First-principles data

crystal; symmetry; system; functional; result
Ir2RuCuAl8; Cmmm, No. 65; -; SevenNet-0 (machine-learned potential); lowest zone-centre optic mode frequency (negative when imaginary) -92.93 cm-1
Mn3Fe8Co; R32, No. 155; -; PET-OMat-S (machine-learned potential); bulk elastic modulus 175 GPa
Ga2BAl3N6; P31m, No. 157; -1% (0001) biaxial strain; PET-OMAD-S (machine-learned potential); volume 10 A^3/atom
MoReS4; P-6m2; -; PBE+D3(BJ); "a-axis length 3.138 Å; unit cell dimension c 11.93 Å; density 6.699 g/cc; average nearest-neighbor distance 2.398 Å"
CoNi4Cu5; P-6m2, No. 187; -0.75% (0001) biaxial strain; PET-MAD-S 1.6 (machine-learned potential); "strain energy 1.602 meV atom⁻¹; average in-plane stress (σ_xx + σ_yy)/2 (tensile > 0) -3.214 GPa"
InGaAsSb; Pmm2, No. 25; -2.4% (100) biaxial strain; PBE+D3; volume 28 A^3/atom
BeZn2; Amm2, No. 38; -1% (100) biaxial strain; GGA-PBE; calculated VBM–CBM gap 0.0 eV
TiTa2Co9; P4/mmm, No. 123; P = 7.5 GPa; GGA-PBEsol; "a-axis length 3.538 Å; unit cell dimension c 10.59 Å; density 11.78 g/cc; average nearest-neighbor distance 2.484 Å; distance from tantalum to the closest atom in its first coordination shell 2.502 Å; largest Ta–ligand distance in the first coordination shell 2.521 Å"